Computed values

HfTiSi in Pnma | LDA | density of states N(E) averaged over approximately E_F ± 0.4 eV: 0.965 states/eV per atom
intermetallic ZrCuGa in P6̄m2, neutral Zr vacancy (site 1 of 2), supercell of 36 atoms | r2SCAN | density of states N(E) averaged over approximately E_F ± 0.4 eV: 0.525 states/eV per atom